DFT results

## FeV2TeS5 [#8]
rVV10 results
remark: doubtful
spin polarisation near the Fermi level: -49.27 %

## La6GdSe8 [Fm-3m], -3.6% biaxial strain in the (001) plane
r2SCAN results
net magnetic moment: 0.48 μB per atom

## NbGa [Pnma]
rev-vdW-DF2 results
volume: 16.7 Å³ per atom

## Nb2Sn3S10 [#12], +4.5% [010]/[100] shear strain
HSE06+D3(BJ) results
remark: doubtful
hole mass (harmonic mean over directions): 0.989 m_e

## Y10FeCd3 [P63/mmc]
PBE results
net magnetic moment: 0.00 μB per atom

## ordered EuS0.5Te0.5 [#123], uniaxially strained by +3% along [100]
PBEsol results
lattice constant c: 6.092 Å
density: 6.726 g/cm³
mean distance to the nearest neighbour: 3.046 Å
shortest distance from Eu to its first shell of neighbours: 3.046 Å
longest distance from Eu to its first shell of neighbours: 3.066 Å
mean transverse strain: -0.791 %

## BaRu2Ge2 [Fddd], +3% biaxial strain in the (010) plane, other dimensions held
r2SCAN results
theoretical band gap: 0.00 eV

## Ba2CdAs2 [#72], at the lattice parameters of Ba2MgAs2
HSE06 results
theoretical smallest direct gap: 1.487 eV

## Mn2Fe3Zn3 [#47]
r2SCAN results
net magnetic moment: 1.79 μB per atom

## BaSb3 [#14], 2 GPa
GW (G0W0 from r2SCAN) results
theoretical band gap: 0.75 eV

## InFeIr2 [#225], at the lattice parameters of MgFeIr2
SOGGA results
theoretical band gap: 0.00 eV

## ZrNb3FeN5 [Imm2]
PBEsol results
theoretical band gap: 0.00 eV

## Ag2MnSnS4 [#82]
r2SCAN results
shear modulus (Hill average): 14.10 GPa
Young's modulus (Hill average): 39.13 GPa
largest spin moment on one atom: 4.312 μB
Poisson's ratio (Hill average): 0.387
longitudinal speed of sound in a polycrystal: 4.100 km/s
transverse speed of sound in a polycrystal: 1.760 km/s

## La4GeAsSe2 [#74], Imma atomic arrangement with 46% mixed pairs
r2SCAN results
density: 6.038 g/cm³
mean distance to the nearest neighbour: 3.066 Å
lattice constant a: 8.746 Å
lattice constant b: 8.754 Å
lattice constant c: 12.37 Å

## Fe14CoPb [#65]
r2SCAN results
net magnetic moment: 2.38 μB per atom

## carbon ditelluride [#205]
HSE06+D3 results
bulk modulus: 3 GPa